First-principles data

Task: estimate the r2SCAN+U result for SrUB2O6 (space group R-3, No. 148).
Answer: spacing between the uppermost valence band and the next one of like spin 0.11 eV and energy separation between the spin-up and spin-down valence-band maxima 2.04 eV

Q: What does r²SCAN give for RuBaO3 (space group P3m1, No. 156)?
A: The spacing between the uppermost valence band and the next one of like spin is 0.03 eV.

Task: estimate the r2SCAN+U result for Sr2La2CoFeO8 (space group Pm).
Answer: spacing between the uppermost valence band and the next one of like spin 0.68 eV

Task: estimate the r²SCAN result for K2BiF8 (space group C2/m).
Answer: spacing between the uppermost valence band and the next one of like spin 0.22 eV and energy separation between the spin-up and spin-down valence-band maxima 0.47 eV

Task: estimate the r2SCAN+U result for V2CoHgO7 (space group C2, No. 5).
Answer: spacing between the uppermost valence band and the next one of like spin 0.13 eV

Q: What does r2SCAN+rVV10 give for OsAg2Br6 (space group R-3, No. 148)?
A: The spacing between the uppermost valence band and the next one of like spin is 0.18 eV.

Q: What does r2SCAN+U give for Ca2AlCrO5 (space group Ima2)?
A: The spacing between the uppermost valence band and the next one of like spin is 0.43 eV.

Q: What does r2SCAN+U+rVV10 give for MnCs2Cl2F2 (space group I4/mmm, No. 139)?
A: The spacing between the uppermost valence band and the next one of like spin is 0.54 eV.

Task: estimate the r2SCAN+U+rVV10 result for K3VBr6 (space group R-3c).
Answer: spacing between the uppermost valence band and the next one of like spin 0.00 eV

Q: What does r2SCAN+U give for NiAl2GeO6 (space group R3)?
A: The spacing between the uppermost valence band and the next one of like spin is 0.00 eV.

Q: What does r2SCAN+U give for MnCuLa2O6 (space group C2/m, No. 12)?
A: The spacing between the uppermost valence band and the next one of like spin is 0.22 eV.

Task: estimate the r2SCAN+U+rVV10 result for NiCl2F2 (space group P4/mbm, No. 127).
Answer: spacing between the uppermost valence band and the next one of like spin 0.52 eV

Task: estimate the r2SCAN+rVV10 result for GdBiO2Br2 (space group P4mm).
Answer: spacing between the uppermost valence band and the next one of like spin 0.00 eV

Q: What does r²SCAN give for defect chalcopyrite Ga2MnS4?
A: The spacing between the uppermost valence band and the next one of like spin is 0.11 eV.

Q: What does r2SCAN+rVV10 give for TcKBr5 (space group P-1, No. 2)?
A: The spacing between the uppermost valence band and the next one of like spin is 0.03 eV.

Q: What does r2SCAN+rVV10 give for K3La3PaS8 (space group R-3m)?
A: The spacing between the uppermost valence band and the next one of like spin is 2.39 eV and the energy separation between the spin-up and spin-down valence-band maxima is 2.42 eV.

Task: estimate the r2SCAN+rVV10 result for Cs2AgAmCl6 (space group Fm-3m).
Answer: spacing between the uppermost valence band and the next one of like spin 0.00 eV

Q: What does r²SCAN give for Na2HgGaF8 (space group Cmmm)?
A: The spacing between the uppermost valence band and the next one of like spin is 0.00 eV.

Task: estimate the r2SCAN+rVV10 result for C6H14Mn2N2O10P2 (space group P21/c, No. 14).
Answer: spacing between the uppermost valence band and the next one of like spin 0.00 eV

Task: estimate the r2SCAN+U result for CoLiP2O7 (space group P21, No. 4).
Answer: spacing between the uppermost valence band and the next one of like spin 0.05 eV

Q: What does r2SCAN+U give for Mn4Be3Si3O12Se (space group P-43n, No. 218)?
A: The spacing between the uppermost valence band and the next one of like spin is 0.00 eV.

Task: estimate the r2SCAN+rVV10 result for K2OsI2Cl4 (space group C2/m).
Answer: spacing between the uppermost valence band and the next one of like spin 0.33 eV

Q: What does r²SCAN give for SrGeOsO6 (space group C2, No. 5)?
A: The spacing between the uppermost valence band and the next one of like spin is 0.00 eV.

Task: estimate the r2SCAN+U+rVV10 result for SnMnTlBr5 (space group C2/c, No. 15).
Answer: spacing between the uppermost valence band and the next one of like spin 0.30 eV

Task: estimate the r²SCAN result for NpBaK2F8 (space group I-4m2, No. 119).
Answer: spacing between the uppermost valence band and the next one of like spin 0.00 eV and energy separation between the spin-up and spin-down valence-band maxima 2.65 eV

Q: What does r2SCAN+U give for SrCoP2O8 (space group P-1, No. 2)?
A: The spacing between the uppermost valence band and the next one of like spin is 0.14 eV.

Q: What does r2SCAN+U give for W2TiCsO8 (space group C2/m, No. 12)?
A: The spacing between the uppermost valence band and the next one of like spin is 2.84 eV.

Q: What does r2SCAN+U+rVV10 give for CsKFe2Cl8 (space group C2/m)?
A: The spacing between the uppermost valence band and the next one of like spin is 0.04 eV.

Task: estimate the r²SCAN result for FeAc2N3 (space group Immm, No. 71).
Answer: spacing between the uppermost valence band and the next one of like spin 0.09 eV

Task: estimate the r2SCAN+rVV10 result for NpCa2Tl3Se6 (space group C2/m, No. 12).
Answer: spacing between the uppermost valence band and the next one of like spin 0.69 eV

Q: What does r²SCAN give for PuBi2PmO8 (space group C2/m, No. 12)?
A: The spacing between the uppermost valence band and the next one of like spin is 0.32 eV.

Task: estimate the r2SCAN+rVV10 result for FeNaS2 (space group C2/m, No. 12).
Answer: spacing between the uppermost valence band and the next one of like spin 0.15 eV